Calculated properties

| crystal | symmetry | functional | average volume per atom [Å³/atom] |
|---|---|---|---|
| Cu4PtNb | F-43m | r²SCAN-L | 13.1 |